- alpha-cristobalite SiO2: BKS (force field) energy relative to the C2221 structure -11.10 meV/atom